Computed values

At the rev-vdW-DF2 level, Sn5Sb4Te3 (#156) shows an enthalpy of formation of -0.12 eV per atom. At the DFT (r2SCAN) level, Ba3Ag2Ge2Te (R-3m) shows an enthalpy of formation of -0.84 eV per atom. According to DFT (r2SCAN), W3NiP2 (#11) has an enthalpy of formation of -0.12 eV per atom. At the DFT (r2SCAN) level, lithium calcium germanate (#31) shows an enthalpy of formation of -2.44 eV per atom. According to r2SCAN+rVV10, TlAs4O6(N3) (P6/mmm) has an enthalpy of formation of -0.85 eV per atom. At the DFT (r2SCAN) level, ScBe4P4 (#164) shows an enthalpy of formation of -0.58 eV per atom. According to DFT (PBE), CdTlAs (#129) has an enthalpy of formation of -0.07 eV per atom. At the r2SCAN+rVV10 level, NaAlTe2 (#33) shows an enthalpy of formation of -0.79 eV per atom.